DFT results

Formula	Symmetry	Case	Functional	WF [eV]
Sn2CuAs3	Cc	(010) face, t_film = 12.4 Å	r2SCAN+D3(BJ)	4.6
Sb3Te2	R-3m	(11-20) face, t_film = 10.5 Å	r2SCAN meta-GGA	4.8